crystal	case	functional	result
the first intermediate in the aqueous cleavage of the Ga-P bond of Ga(OH)2(H2O)-PH2 (a cluster model of GaP) by HF	3 further explicit waters, etchant at 1 mol/L, a path on which the metal first binds the new group; at this point: with the bond whole and a new group other than water on the metal	ωB97M-V/SMD//B3LYP-D4	Ga-P Wiberg bond order (bond to the leaving group) 0.96; intrinsic atomic orbital (IAO) charge on the Ga center 1.15 e; partial charge on the leaving phosphorus from intrinsic atomic orbital analysis -0.21 e; WBI(Ga–F, new bond) 0.56
intermediate in the aqueous cleavage of the Ga-P bond of Ga(OH)2(H2O)-PH2 (a cluster model of GaP) by water	1 further explicit water, in pure water, hydrolysis; at this point: with the bond whole and no new group other than water on the metal	ωB97M-V/SMD//B3LYP-D4	Ga-P Wiberg bond order (bond to the leaving group) 0.60; intrinsic atomic orbital (IAO) charge on the Ga center 1.23 e; partial charge on the leaving phosphorus from intrinsic atomic orbital analysis 0.28 e
TS2 of the aqueous Ga(OH)2(H2O)-PH2 + H2O reaction (Ga–P cleavage, cluster model of GaP)	3 further explicit waters, in pure water, hydrolysis; at this point: Ga-P breaks	ωB97M-V/SMD//B3LYP-D4	Ga-P Wiberg bond order (bond to the leaving group) 0.30; intrinsic atomic orbital (IAO) charge on the Ga center 1.26 e; partial charge on the leaving phosphorus from intrinsic atomic orbital analysis 0.17 e
INT2 for Ga–P cleavage by H3PO4 in the GaP cluster model GaCl2(H2O)-PH2 in aqueous solution	3 further explicit waters, etchant at 1 mol/L, a path on which the metal first binds the new group; at this point: with the bond whole and a new group other than water on the metal	ωB97M-V/SMD//B3LYP-D4	Ga-P Wiberg bond order (bond to the leaving group) 0.71; intrinsic atomic orbital (IAO) charge on the Ga center 0.87 e; partial charge on the leaving phosphorus from intrinsic atomic orbital analysis 0.34 e